DFT results

tetragonal TiAl(101)/hexagonal GaN(112̄0) interface | r2SCAN+rVV10 (remark: this method failed a lab check: work of separation) | work of separation: 2.71 J/m²
fcc Pt(111)/tetragonal Ta₂Ni(211) interface, fit 4 | r2SCAN+rVV10 | work of separation: 6.61 J/m² | shortest distance across: 2.46 Å | contact potential: 1.50 eV
cubic AlP(111)A on a hexagonal Si₃N₄(0001) substrate | r2SCAN+rVV10 with HSE06 band edges | valence offset (film less substrate): 0.135 eV | conduction offset (film less substrate): -3.39 eV
orthorhombic CaAg(010)/rhombohedral Cs₂O(0001) interface | r2SCAN+rVV10 (remark: this method failed a lab check: work of separation) | work of separation: 0.230 J/m²
interface of In₀.₅Al₀.₁₂₅Ga₀.₃₇₅As with In₀.₂₅Al₀.₇₅As₀.₈₇₅Sb₀.₁₂₅, (001) orientation, at the in-plane lattice constant of InP | HSE06 + spin-orbit coupling | electron barrier from the first layer into the second: 0.718 eV | hole barrier from the first layer into the second: 0.113 eV | calculated first layer's gap: 0.825 eV | calculated second layer's gap: 1.66 eV
Pm-3m TbHg(110) on C2/m BaBiO3(111) | r2SCAN+rVV10 | shortest distance across: 2.12 Å | interface dipole: -0.500 eV
In0.6875Al0.3125P/In0.5Al0.5P on In0.25Ga0.75As(001) | HSE06 + spin-orbit coupling | electron barrier from the first layer into the second: -0.118 eV | hole barrier from the first layer into the second: 0.0611 eV | calculated first layer's gap: 2.09 eV | calculated second layer's gap: 2.03 eV
Y₃Ge₅/AlAs(001) interface | r2SCAN with HSE06 band edges (remark: this method failed a lab check: a barrier's change between two contacts on one III–V crystal; this method failed a lab check: a barrier's change between two nitrides or other such compounds on Si or Ge) | electron barrier: 0.637 eV | hole barrier: 1.36 eV
I4/mmm Gd2BiO2(101) on Pna21 ZnSiN2(010) | r2SCAN+rVV10 with HSE06 band edges (remark: this method failed a lab check: a barrier's change between two metals on one substrate; 4f levels left out) | electron barrier: 1.63 eV | hole barrier: 3.25 eV
Fm-3m SrSe(100) on I-42m Zr3GeO8(001) | r2SCAN+rVV10 with HSE06 band edges | valence offset (film less substrate): 3.03 eV | conduction offset (film less substrate): 0.254 eV
hexagonal GaN(101̄0) on a monoclinic AlNbO₄(001) substrate | r2SCAN+rVV10 with HSE06 band edges | valence offset (film less substrate): 2.30 eV | conduction offset (film less substrate): 0.386 eV
C15 MgCu₂(110) on cubic In₂O₃(110) | r2SCAN+rVV10 with HSE06 band edges (remark: this method failed a lab check: a barrier's change between two metals on one substrate) | electron barrier: -0.343 eV | hole barrier: 2.95 eV